First-principles data

CsYSnCl6 (P312), (11-20) surface, 10.8 Å film by LDA (remark: doubtful: it includes the strain energy of another functional's geometry) → E_surf 0.24 J/m2
Cu2FeRh (100) surface (I-4m2, No. 119), 3.7 Å thin film by HSE (remark: doubtful: it includes the strain energy of another functional's geometry) → E_surf 1.75 J/m2